[PET-OMAD-S (machine-learned potential)] TaNbN2 (space group P-6m2), +2% biaxial strain in the (0001) plane: strain energy per atom = 14.32 meV atom⁻¹, mean biaxial stress (tension positive) = 10.60 GPa
[PBE] TaNbP₂ (space group Imm2, no. 44), +1.6% (001) biaxial strain: strain energy per atom = 9.261 meV atom⁻¹, mean biaxial stress (tension positive) = 5.656 GPa
[CHGNet 0.3.0 (machine-learned potential)] VRuO₄ (space group Cmmm, no. 65), ε_[001] = +1.2%, uniaxial (remark: doubtful: it relaxed to a cell whose proportions differ from the given one's by over 8%): strain energy per atom = 0.896 meV atom⁻¹, σ (uniaxial, tension positive) = 2.294 GPa
[PBE+D3] Zn₂NCl (space group R3m, no. 160), ε_biax = +2% in the (0001) plane, all other strains zero: strain energy per atom = 7.905 meV atom⁻¹, mean biaxial stress (tension positive) = 3.708 GPa
[SevenNet-0 (machine-learned potential)] Li4TiO4 (space group Cmcm), +2.25% shear strain between [001] and [010]: strain energy per atom = 0.651 meV atom⁻¹, σ_shear = 0.898 GPa
[LDA] brucite-type H₂CdO₂, -0.8% (0001) biaxial strain: strain energy per atom = 0.613 meV atom⁻¹, mean biaxial stress (tension positive) = -1.397 GPa
[GFN1-xTB (tight binding)] hexagonal-diamond germanium, ε_[112̄0] = +0.5%, uniaxial: strain energy per atom = 0.152 meV atom⁻¹, σ (uniaxial, tension positive) = 0.414 GPa
[PET-MAD-S 1.6 (machine-learned potential)] hafnium(III) nitride (HfN) (space group P6₃/mmc, no. 194), -1% (0001) biaxial strain: strain energy per atom = 3.813 meV atom⁻¹, mean biaxial stress (tension positive) = -5.519 GPa
[MACE-MPA-0+D3(BJ) (machine-learned potential)] Ga₂Al₂SiO₈ (space group Cm, no. 8), +0.75% (001) biaxial strain: strain energy per atom = 1.243 meV atom⁻¹, mean biaxial stress (tension positive) = 2.609 GPa
[MACE-MPA-0 (machine-learned potential)] CsAgF3 perovskite (space group I4/mcm), +4.5% biaxial strain in the (001) plane, other dimensions held: strain energy per atom = 7.875 meV atom⁻¹, mean biaxial stress (tension positive) = 1.215 GPa
[PBEsol] 2H-copper aluminum dioxide, +1.2% (0001) biaxial strain: strain energy per atom = 2.734 meV atom⁻¹, mean biaxial stress (tension positive) = 3.943 GPa
[GFN1-xTB (tight binding)] Al4SbAs3 (space group P-43m), +1.5% biaxial strain in the (001) plane, other dimensions held: strain energy per atom = 4.485 meV atom⁻¹, mean biaxial stress (tension positive) = 2.034 GPa
[PBEsol] ScInGa₂O₆ (space group R3, no. 146), ε_biax = +1.5% in the (0001) plane, all other strains zero: strain energy per atom = 6.708 meV atom⁻¹, mean biaxial stress (tension positive) = 6.852 GPa
[PET-OMAD-S (machine-learned potential)] SnGe3 (space group P-3m1), +1.5% biaxial strain in the (0001) plane: strain energy per atom = 3.965 meV atom⁻¹, mean biaxial stress (tension positive) = 1.601 GPa
[PBE] K₂HgTiTe₄ (space group I4̄2m, no. 121), -1.5% (001) biaxial strain: strain energy per atom = 1.877 meV atom⁻¹, mean biaxial stress (tension positive) = -0.548 GPa
[SevenNet-0 (machine-learned potential)] antiperovskite Cr₃GaN, -1.2% (001) biaxial strain: strain energy per atom = 4.118 meV atom⁻¹, mean biaxial stress (tension positive) = -4.972 GPa
[PET-OMAD-S (machine-learned potential)] CdZn₄S₅ (space group R3m, no. 160), +1.2% (0001) biaxial strain: strain energy per atom = 2.430 meV atom⁻¹, mean biaxial stress (tension positive) = 1.590 GPa
[PBE] SnGe₂SeTe₂ (space group Imm2, no. 44), +2.4% (001) biaxial strain: strain energy per atom = 8.583 meV atom⁻¹, mean biaxial stress (tension positive) = 2.007 GPa
[PBE] Ge₂SSe₃ (space group C2, no. 5), -1% (100) biaxial strain: strain energy per atom = 0.309 meV atom⁻¹, mean biaxial stress (tension positive) = -0.143 GPa
[SevenNet-l3i5 (machine-learned potential)] carborundum (SiC) (space group R3̄m, no. 166), +1.6% strain along [112̄0], no Poisson relaxation: strain energy per atom = 3.394 meV atom⁻¹, σ (uniaxial, tension positive) = 5.967 GPa
[PET-OMat-S (machine-learned potential)] SrScSn2Si2 (space group Amm2), -1.5% biaxial strain in the (001) plane: strain energy per atom = 3.369 meV atom⁻¹, mean biaxial stress (tension positive) = -1.499 GPa
[PBE+D3(BJ)] lutetium oxide iodide (LuOI) (space group P4/nmm, no. 129), -2% (001) biaxial strain: strain energy per atom = 9.906 meV atom⁻¹, mean biaxial stress (tension positive) = -3.536 GPa
[CHGNet 0.3.0 (machine-learned potential)] Ge3N4 (space group P31c), +3% biaxial strain in the (11-20) plane: strain energy per atom = 12.85 meV atom⁻¹, mean biaxial stress (tension positive) = 5.404 GPa
[r2SCAN] β-tritin tetranitride (space group P6₃/m, no. 176), ε_[0001] = +1.5%, uniaxial: strain energy per atom = 2.730 meV atom⁻¹, σ (uniaxial, tension positive) = 3.408 GPa
[GFN1-xTB (tight binding)] W₃MoS₈ (space group P6̄m2, no. 187), under +1.2% shear between [0001] and [112̄0] (remark: doubtful: it relaxed to a cell whose proportions differ from the given one's by over 8%): strain energy per atom = 0.081 meV atom⁻¹, σ_shear = 0.130 GPa
[PBE] SnGe₉Si₆ (space group P3m1, no. 156), +2.4% (0001) biaxial strain: strain energy per atom = 13.09 meV atom⁻¹, mean biaxial stress (tension positive) = 3.627 GPa
[PET-OMat-S+D3(BJ) (machine-learned potential)] Sr₂HfTiO₆ (space group Amm2, no. 38), +3% (001) biaxial strain: strain energy per atom = 21.78 meV atom⁻¹, mean biaxial stress (tension positive) = 8.459 GPa
[r2SCAN] Zr₃Ge₃N₈ (space group R3, no. 146), ε_biax = +2% in the (0001) plane, all other strains zero: strain energy per atom = 5.785 meV atom⁻¹, mean biaxial stress (tension positive) = 3.912 GPa
[rigid-ion Morse (force field)] Ba₂ZrTiO₆ (space group Fm3̄m, no. 225), -3.6% strain along [001], no Poisson relaxation: strain energy per atom = 16.99 meV atom⁻¹, σ (uniaxial, tension positive) = -11.88 GPa
[Stillinger-Weber (force field)] Zn2SSe (space group P3m1), +2% uniaxial strain along [11-20]: strain energy per atom = 2.197 meV atom⁻¹, σ (uniaxial, tension positive) = 1.673 GPa
[MACE-MPA-0 (machine-learned potential)] Sr₂RuSnO₆ (space group I4/m, no. 87), ε_[110] = +0.75%, uniaxial (remark: not the ground state): strain energy per atom = 0.387 meV atom⁻¹, σ (uniaxial, tension positive) = 1.238 GPa
[PBE] TaMnCoAl (space group F4̄3m, no. 216), ε_[110] = +0.75%, uniaxial: strain energy per atom = 0.677 meV atom⁻¹, σ (uniaxial, tension positive) = 2.326 GPa